DFT results

K2Mg2BiSb (P4mm) by r2SCAN meta-GGA → K_0 24 GPa
MnP-type RhSb (101) by r2SCAN meta-GGA → surface energy 0.97 J/m2
ThTiN2 (Pnma), (110) surface by r2SCAN meta-GGA → workfunction 2.49 eV
In19Se18 (P-6m2) by r²SCAN+rVV10 → magnetization M 0.00 μB/atom
Ti13S14 (Pm) by r2SCAN meta-GGA → average volume per atom 15.5 Å³ per atom
Cu2Re3N6 (P63/mcm) by r2SCAN meta-GGA → heat of formation -0.02 eV atom⁻¹
Fe3Ni6H8 (C2/m) by r²SCAN, with faces that a learned potential relaxed and DFT didn't → 5 nm particle formation energy from slabs optimized with a machine learning potential rather than DFT 0.195 eV atom⁻¹
Sc6C4O (C2/m) by r2SCAN meta-GGA → magnetization M 0.00 μB/atom
RbCu(OH)4 (C2/m) by HSE06 hybrid DFT → calculated energy band gap 3.19 eV
KHg2AlO4 (P2/c) by r2SCAN meta-GGA → weighted surface energy γ̄ (Wulff shape) 0.33 J/m2, Wulff area fraction of the main facet family 42 %, ECS flatness 1.14, equilibrium crystal shape (ECS) elongation 1.67, sphericity of the Wulff shape 0.87, ΔE_f (5 nm particle) -1.481 eV atom⁻¹
Th5N6H2 (0001) (R-3m) by r2SCAN meta-GGA → ionization potential 4.27 eV
VRe2 (001) (I4/mmm) by r2SCAN meta-GGA → surface energy 3.62 J/m2